First-principles data

monoclinic Ca2Mg10AlGa3 [C2, no. 5] / PET-OMat-S (machine-learned potential) / incompressibility: 38 GPa
orthorhombic RhPt2B [Pmmn, no. 59], (100)-oriented surface, 8.3 Å film / SevenNet-l3i5 (machine-learned potential) (remark: doubtful: the cells may differ in a second way, such as a distortion that only some of them made, so their differences needn't come from the stated change) / surface energy γ: 1.57 J/m²
BaTeS3 [Pnma], (001) surface, 16.5 Å film / SG4 / ionization energy: 4.74 eV
tetragonal Ta5W3 [P4/mmm, no. 123], neutral W_Ta center (site 1 of 3), 32-atom cell, Ta-rich / HSE06 hybrid DFT (remark: doubtful: it includes the strain energy of another functional's geometry) / formation enthalpy: 0.31 eV